InGaAl2N4 (indium gallium aluminum nitride) [P-42m], tin on the indium site (Sn_In), 1 in 4; PBE; substitution energy: 1.2 eV
tetragonal WSi2 [I4/mmm], Ni substituting for Si, 1 in 18; MACE-MPA-0 (machine-learned potential); substitution energy: 0.8 eV